corundum (aluminium oxide), calcium–chlorine defect pair (CaAl–ClO), net charge 0 e by r2SCAN (remark: such values missed their lab check, which had only other elements) -> Al 2p XPS binding energy shift from the pristine host (initial-state approximation, one atom 2.4 Å away from the defect center) -0.02 eV, Al 2p XPS binding energy shift from the pristine host (initial-state approximation, one atom 2.5 Å away from the defect center) 0.05 eV, Al 2p XPS binding energy shift from the pristine host (initial-state approximation, one atom 3.1 Å away from the defect center) 0.17 eV
AlN (aluminium nitride), phosphorus incorporated on the nitrogen sublattice (PN), net charge +4 e by r2SCAN (remark: such values missed their lab check, which had only other elements; metastable, as the same atoms form a lower defect; an unsure alignment) -> Al 2p XPS binding energy shift from the pristine host (initial-state approximation, one atom 2.2 Å away from the defect center) 2.13 eV, Al 2p XPS binding energy shift from the pristine host (initial-state approximation, one atom 2.3 Å away from the defect center) 2.16 eV, Al 2p XPS binding energy shift from the pristine host (initial-state approximation, one atom 2.6 Å away from the defect center) 2.17 eV, Al 2p XPS binding energy shift from the pristine host (initial-state approximation, one atom 2.7 Å away from the defect center) 2.38 eV, Al 2p XPS binding energy shift from the pristine host (initial-state approximation, one atom 3.2 Å away from the defect center) 2.29 eV, Al 2p XPS binding energy shift from the pristine host (initial-state approximation, one atom 3.3 Å away from the defect center) 1.71 eV